With optB88-vdW//rev-vdW-DF2, we obtain for the reaction Si3H8* → SiH3SiH2* + SiH3* on Si-terminated PtSi(011) (axes b < a < c) precovered with 3.8 CH3 per nm² (simulation cell of 1.58 nm² in the surface plane) (remark: not checked against measurements) a reaction energy for separately adsorbed reactants and products of -1.41 eV.